DFT results

r2SCAN+rVV10 predicts that a H adatom on bare InP(110) has a nearest In neighbor distance in the transition-state geometry of the most favorable hop of 1.82 Å, a transition-state height above the clean surface's topmost atom, for the lowest-barrier hop of 0.67 Å, a net atomic charge from Bader analysis at the saddle of the easiest hop of -0.25 e and an absolute Hirshfeld spin moment of the adatom at the saddle point of the easiest hop of 0.12 Bohr magnetons.